Calculated properties

Na5ReO6 (C2/m), neutral O vacancy (site 2 of 2), 36-atom cell, from the pure elements
functional: SevenNet-0 (machine-learned potential)
energy of formation: 3.97 eV

Tl4GeSnF12 (P-3m1), neutral F vacancy (next to 1 Sn), 36-atom cell, from the pure elements
functional: DFT-LDA
energy of formation: 4.61 eV

NbSiC2 (P3m1)
functional: r2SCAN meta-GGA
lattice constant a: 3.211 Å
cell length c: 10.97 Å

Sr2AsH (P4/mmm), neutral As vacancy, 32-atom cell
functional: DFT (PBEsol)
mean outward relaxation of the nearest neighbours around the defect: 0.081 Å
maximum change in position of a host atom: 0.081 Å

GeSiC₂ (P4̄m2), neutral Si-on-C antisite defect, 32-site supercell
functional: DFT (PBE)
mean outward relaxation of the nearest neighbours around the defect: 0.244 Å
maximum change in position of a host atom: 0.254 Å

hafnium zirconate (I4₁/a)
functional: DFT (PBEsol)
computed energy gap: 4.23 eV

Sn₂CuAuNi₄ (R3̄m), neutral Ni vacancy defect (next to 1 Au, 3 Cu, 6 Ni and 4 Sn), 32-site supercell
functional: WC
electronic DOS in a window of about ±0.4 eV centered on the Fermi energy: 0.539 states/eV per atom

Sr4HfZrTi2O12 (I4/mmm)
functional: DFT (PBE)
cell volume per atom: 13.3 A^3/atom

TiSi2-type titanium digermanide(010) surface, 10.8 Å thick film
functional: DFT-LDA
electronic DOS in a window of about ±0.2 eV centered on the Fermi energy: 0.558 states/eV per atom

M'-YTaO4 (P2/c), (010) surface, 10.8 Å film
functional: DFT (PBEsol)
mean NN distance: 1.959 Å
distance between the top and bottom atomic planes of the slab: 9.991 Å
minimum atomic pair distance r_min: 1.845 Å

Ti2PtZn (P4mm), (110) surface, 9.1 Å film
functional: DFT (PBE)
work function: 4.33 eV

manganese disilicide(101) surface (I4/mcm), 3.6 Å thick film
functional: MACE-MPA-0 (machine-learned potential)
γ_surf: 1.17 J/m2

In₂TeSe, sheet
functional: PBE+D4
remark: doubtful
valence band maximum below the vacuum level: 5.42 eV

AgBa₂Sb(110) surface (Fm3̄m), 11.6 Å thick film
functional: DFT-LDA
EA: 2.97 eV

Ga4SeS3 (P3m1), I substituting for Se, 1 in 4
functional: revPBE+D3(BJ)
remark: doubtful: it includes the strain energy of another functional's geometry
substitution energy E_sub: 1.20 eV

CrMoO6 (Pm)
functional: PBE+D3(BJ)
computed energy gap: 1.95 eV